Simulation summary

TiAlScBeO6 (#33) by Boltzmann equation in r²SCAN -> wave-like tunneling fraction of the lattice thermal conductivity at 300 K from the Boltzmann transport equation with r2SCAN 39.48 %, r2SCAN Boltzmann-transport lattice thermal conductivity anisotropy (highest/lowest direction) at 300 K 1.79, minimum over directions of the lattice thermal conductivity κ_l at 300 K from r2SCAN Boltzmann transport 1.81 W m⁻¹ K⁻¹, r2SCAN Boltzmann-equation mean phonon linewidth relative to frequency at 300 K 2.64 %, average κ_L (r2SCAN, 300 K) 2.4 W m⁻¹ K⁻¹
ordered GeSe0.25S0.75 (#2) by r²SCAN+D4 -> V/N 22.0 Å^3/atom
MgZn3O4 (P-43m) by r2SCAN -> magnetic moment per atom 0.00 Bohr magnetons per atom
Ba2GaBi2P2 (Cccm) by r²SCAN+rVV10 -> ρ 6.33 g/cm³, formation energy ΔE_cp relative to the most competing phases 76 meV/atom, cohesive energy 3.60 eV atom⁻¹, total density of states (TDOS) at E_F 0.43 per eV per atom
CsGeTe2 (#14) by r²SCAN+rVV10 -> formation energy per atom -0.62 eV atom⁻¹
AlCo7Cu8O16 (#166) by r²SCAN+U -> magnetic moment per atom 0.00 Bohr magnetons per atom
B2 OsTi (#221) by r2SCAN -> formation energy per atom -0.81 eV atom⁻¹
Bi2MgSrLi5Sb (#160) by r²SCAN+rVV10 -> shear modulus 24 GPa, Young's modulus of elasticity 57 GPa
Cu4B4TeSe7 (P1), (10-1) surface by r2SCAN (remark: perhaps lowered by a distortion) -> surface formation energy 0.38 J/m2
Sc3Os4Sn (Im-3m), (321) surface by r2SCAN -> surface formation energy 1.99 J/m2
GaMgAsTe (#29) by r²SCAN+rVV10 -> lowest zone-centre optical mode frequency 46 cm-1, highest phonon frequency at Γ with the non-analytical term correction 317 cm-1, largest eigenvalue of the static dielectric tensor 10.7
Sn3Ga2Dy3 (#189) by r2SCAN (remark: 4f moments left out) -> magnetic moment per atom 0.00 Bohr magnetons per atom
InGaTe2 (Pm) by HSE06+D3 -> formation energy per atom -0.37 eV atom⁻¹
HgSrO2 (#166) by DD-r²SCANH with spin-orbit coupling -> smallest vertical gap relative to the band gap E_g, both from DD-r2SCANH 0.21 eV
Ca4YIr (I4/m) by r2SCAN -> formation energy per atom -0.28 eV atom⁻¹
Ti2BiGdO7 (#4), temperature: 300 by r²SCAN+U (remark: without scattering by spins) -> largest eigenvalue of κ_lat (r2SCAN+U, phonon BTE, T = 300 K) 2.10 W m⁻¹ K⁻¹, directionally averaged isotopically pure lattice thermal conductivity κ_lat at 300 K from the Boltzmann transport equation with r²SCAN+U 1.61 W m⁻¹ K⁻¹, BTE-calculated LTC along the a axis at 300 K using r2SCAN+U 2.10 W m⁻¹ K⁻¹, lattice contribution to the thermal conductivity along b at 300 K (Peierls–Boltzmann equation, r2SCAN with a Hubbard U correction) 1.54 W m⁻¹ K⁻¹, c-axis lattice thermal conductivity at 300 K from the Boltzmann transport equation with r2SCAN+U 1.20 W m⁻¹ K⁻¹